Computed values

When the reaction O-H* + Ru(EtCp)2 → O-Ru(EtCp)* + EtCpH (Ru(EtCp)2 = bis(ethylcyclopentadienyl)ruthenium) on methylated a-SiO₂ representing SiOCH, with surface densities of 2.8 nm⁻² for Si-CH₃ and 1.4 nm⁻² for OH (supercell area 1.45 nm², p_gas = 10 Pa) is calculated with transition-state theory on optB88-vdW//r2SCAN+rVV10 (remark: not checked against measurements; one patch of a glass that a learned potential made; the slab may have a lower form), the Arrhenius-form activation energy for release of the gaseous product from the surface at 250 °C is 1.59 eV and the common logarithm of k_des in s⁻¹ for the volatile product at 250 °C is 3.9.
We ran transition-state theory on r2SCAN+rVV10 on the reaction N-H* + Ru(EtCp)(NC4H4) → N-Ru(EtCp)* + pyrrole (Ru(EtCp)(NC4H4) = (ethylcyclopentadienyl)(pyrrolyl)ruthenium) on amorphous Si3N4 with 4.3 NH2 and 4.3 NH per nm² (1.16 nm² cell, gas at 10 Pa) (remark: not checked against measurements; its edge-sharing tetrahedra may be unusually reactive; one patch of a glass that a learned potential made; the slab has a lower form) and found that its Arrhenius-form activation energy for release of the gaseous product from the surface at 250 °C is 1.21 eV, its log10 of the pre-exponential factor for product desorption in s⁻¹ at 250 °C is 18.7 and its common logarithm of k_des in s⁻¹ for the volatile product at 250 °C is 7.0.